Crystal & Space group & Method & Result & measured \\
\hline
Ni3HgIn2 & P6/mmm & DFT (r2SCAN) & density 9.82 g/cm³; energy above competing phases 66 meV/atom; cohesive energy 3.29 eV/atom; states at Fermi level 0.54 per eV per atom & - \\
Sn$_2$CsBr$_5$ & I4/mcm & r2SCAN+rVV10 & density 4.73 g/cm³; energy above competing phases -21 meV/atom; cohesive energy 3.07 eV/atom & - \\
Zn$_{27}$Ir$_{18}$Ru$_{19}$Mo$_{16}$ & Amm2 & DFT (r2SCAN) & density 12.79 g/cm³; energy above competing phases 44 meV/atom; cohesive energy 4.92 eV/atom; states at Fermi level 0.47 per eV per atom & - \\
NiNdO$_3$ & Pnma & DFT (r2SCAN) & density 7.55 g/cm³; energy above competing phases -69 meV/atom; states at Fermi level 0.11 per eV per atom & - \\
GaTi$_2$Mg$_2$B$_5$ & P-3m1 & DFT (r2SCAN) & density 3.95 g/cm³; energy above competing phases 42 meV/atom; cohesive energy 5.35 eV/atom; states at Fermi level 0.17 per eV per atom & - \\
rock-salt LaS & - & DFT (r2SCAN) & density 5.56 g/cm³; cohesive energy 5.88 eV/atom; states at Fermi level 0.586 per eV per atom & density = 5.75 g/cm³ (293 K), cohesive energy = 281 kcal/mol, or 6.093 eV per atom (298 K) \\
As2O5 & P21/c & DFT (r2SCAN) & density 4.78 g/cm³; energy above competing phases 60 meV/atom; cohesive energy 4.00 eV/atom & As2O5 (P212121): cohesive energy = 4.32 eV per atom; As2O5 (amorphous): density = 4.32 g/cm³ (298 K) \\
Ti12Co14Al33 & P4/mmm & DFT (r2SCAN) & density 4.71 g/cm³; energy above competing phases 18 meV/atom; cohesive energy 4.59 eV/atom; states at Fermi level 0.54 per eV per atom & - \\
Be$_2$PoTe & I-42d & DFT (r2SCAN) & density 6.16 g/cm³; energy above competing phases 3 meV/atom; cohesive energy 3.30 eV/atom & - \\
Al$_{12}$Ni$_{18}$RbTe$_2$ & P4/mmm & DFT (r2SCAN) & density 6.40 g/cm³; cohesive energy 4.58 eV/atom; states at Fermi level 0.479 per eV per atom & - \\
V$_5$CuBiAg$_5$Cs$_{12}$Te$_{24}$ & P1 & r2SCAN+rVV10 & density 5.08 g/cm³; energy above competing phases 42 meV/atom; cohesive energy 3.15 eV/atom & - \\
MgCr3N4 & P21/m & DFT (r2SCAN) & density 5.46 g/cm³; energy above competing phases 13 meV/atom; cohesive energy 4.77 eV/atom; states at Fermi level 0.33 per eV per atom & - \\
Al$_3$La & P6$_3$/mmc & DFT (r2SCAN) & density 4.32 g/cm³; energy above competing phases 52 meV/atom; cohesive energy 4.11 eV/atom; states at Fermi level 0.47 per eV per atom & - \\
Hf$_2$CsN$_3$ & I4/mmm & DFT (r2SCAN) & density 9.16 g/cm³; cohesive energy 6.06 eV/atom & - \\
AlBiO$_3$ & R-3 & DFT (r2SCAN) & density 6.27 g/cm³; energy above competing phases 51 meV/atom; cohesive energy 5.15 eV/atom & AlBiO3 (perovskite, R3c): density = 8.201 g/cm³ (from unit-cell volume) \\
FeMn & Pm-3m & DFT (r2SCAN) & density 7.26 g/cm³; cohesive energy 3.81 eV/atom; states at Fermi level 0.521 per eV per atom & - \\